HSE06 gives Ir$_{\mathrm{Al}}$ in AlGaSb$_{2}$ [P$\bar{4}$m2] (chemically ordered alloy) (remark: a lower state may be missing) an emission width at 300 K (hole capture at charge -1) of 0.19 eV.

binary-encounter-Bethe (BEB) theory on G0W0 levels//ωB97X-D3(BJ) gives gaseous Si(allyl)Cl3 (name: (allyl)trichlorosilane) (remark: not checked against measurements) a total electron-impact ionization cross section at 10 eV of 0.00224 Å², a total electron-impact ionization cross section at 12 eV of 0.305 Å², a total electron-impact ionization cross section at 15 eV of 2.48 Å², a total electron-impact ionization cross section at 20 eV of 7.37 Å², a total electron-impact ionization cross section at 30 eV of 14.2 Å² and a total electron-impact ionization cross section at 50 eV of 19.6 Å².

PBE0-D3(BJ)//ωB97X-D3(BJ) predicts that the gas-phase protolysis ScHCl2 + H2 → ScH2Cl + HCl (remark: the same calculation in ωB97M-V missed its lab check on transition metals' reaction enthalpies) has a reaction enthalpy at 298 K of 215.4 kJ/mol.

r2SCAN predicts that an In atom (with a share of the trapped electrons; neighbours O at 2.14, 2.23 and 2.45 Å; H at 1.97 Å; nearest metal In at 3.24 Å; 1.52 Å from the defect) at an O vacancy with one H 3.1 Å away (charge -1; as H on metal; the missing O was bonded to 3 In; the metals nearest to the vacant site are In at 1.5 Å, In at 2.1 Å, In at 2.4 Å, Zn at 2.4 Å and In at 3.6 Å) in non-crystalline In-Zn oxide of metal composition In:Zn = 2:1 (remark: not checked against measurements; a learned potential made the glass; it may ionize in a larger cell; metals trap two of the electrons, and in HSE06 such forms are almost never as stable as charge +1; includes a lasting rearrangement of the glass; without the cell's charged background, about 0.2 eV higher per unit of positive charge; with the core hole its sign may differ) has an initial-state In 1s binding-energy shift (relative to its element's mean in the defect-free film) of 0.50 eV and an initial-state In 1s binding-energy shift (relative to the same atom without the defect) of 0.25 eV.

LAK on r2SCAN geometries gives a Zn atom (bonded to 3 O; to 4 O without the defect; 2.42 Å from the defect) at interstitial H (charge -1; as a hydroxyl; nearest metals Ga at 2.3 Å, Zn at 2.4 Å, Ga at 2.5 Å, Ga at 2.5 Å and Zn at 2.7 Å) in amorphous Ga-Zn oxide (Ga:Zn = 2:1) (remark: such values missed their lab check; a learned potential made the glass; metals trap two of the electrons; includes a lasting rearrangement of the glass) a quadrupole coupling C_Q of ⁶⁷Zn of -21.6 MHz.

r2SCAN on HSE06 geometries predicts that Ag$_{\mathrm{Si}}$ in diamond cubic Si [Fd$\bar{3}$m] (charge +1, spin 1, about Cs symmetry, nucleus: Si with 3 Si at 2.33 to 2.36 Å and 1 Ag at 2.47 Å, 4.12 Å from the atom with the most spin, mean of 2 alike) (remark: the ground state is unsure) has a net spin on the atom (in its Voronoi cell) of 0.258 electrons.

rev-vdW-DF2 predicts that an ordered monolayer of the phosphonic acid C18H39O3P (R-PO(OH)2 → RPO3* + H2, R = octadecyl) on bare Ta(110) substrate (4.35 × 10¹⁴ molecules/cm², 1 per cell) (remark: this kind of calculation missed its lab check; such changes were mostly too negative) has a change in work function on coating of -2.15 eV.

RPBE on r2SCAN+rVV10 geometries predicts that a shorted capacitor of tetragonal (P4mm) BaTiO$_{3}$ (001) on SrO-ended SrRuO$_{3}$(001) and under SrO-ended SrVO$_{3}$(001) (17 cation planes thick, ending in TiO2, cubic perovskite SrRuO3 and cubic perovskite SrVO3 strained to fit the film, abrupt single-domain model, polarized away from the top interface, reached by spontaneous reversal from the opposite polarity) (remark: the same calculation in HSE06 missed its lab check; sensitive to spin; a band edge is near the Fermi level in r2SCAN+rVV10, so carriers may spill into the film) has an electron barrier (interface that the polarization points away from) of 0.45 eV, an electron barrier (interface that the polarization points toward) of 0.06 eV, a hole barrier (interface that the polarization points away from) of 1.46 eV and a hole barrier (interface that the polarization points toward) of 1.85 eV.

r2SCAN+rVV10 on rescaled rev-vdW-DF2 geometries predicts that inward hopping of H atoms at the Al-terminated (001) facet of θ-CuAl$_{2}$ (1.4 × 10¹⁴ H atoms/cm², from the preferred adsorption site to the preferred site up to 2.15 Å below the surface) (remark: not checked against measurements) has an overall barrier (without zero-point energy) of 0.93 eV.

HISS gives Cr$_{\mathrm{Ga}}$ in CuAu-type As$_{2}$GaIn (spin-polarized, total moment 3 μB at charge state 0 and 4 μB at charge state -1) (remark: such barriers missed their lab check, and real ones can be far lower) a classical capture barrier from the configuration-coordinate curves (electron capture at charge 0) of 0.49 eV.

RPBE ΔSCF on r2SCAN+rVV10 geometries gives a C atom (in C5MoO5; bonded to O and Mo) of reacted Mo(CO)6 (split into C5MoO5 (on Pt) and CO (on Pt)) on adsorbate-free Pt(111) (adsorption density 0.94 nm⁻²) (remark: not checked against measurements; other products may be lower; a charge-transfer final state, so the main line may lie higher) a core-level C 1s binding-energy shift (relative to C bonded to O and Mo in gaseous hexacarbonylmolybdenum, after adding the adsorbate-free surface's work function) of -1.89 eV.

HSE06 gives interstitial O near the HfO$_{2}$/GaN(0001) interface (5.4 Å into the GaN from interface 2, the N face, (000-1), of GaN against HfO2, bonded to 4 Ga at charge +2, bonded to 2 Ga + 1 N at charge 0) (remark: one site in one model; includes a wider rearrangement of the stack; the defect moves or rebonds away from this site; this method missed its lab check) a transition level above valence band of GaN (+2/0) of 1.41 eV, a transition level below conduction band of GaN (+2/0) of 1.80 eV, a transition level above valence band of amorphous HfO2 (+2/0) of 2.04 eV and a transition level below conduction band of amorphous HfO2 (+2/0) of 3.52 eV.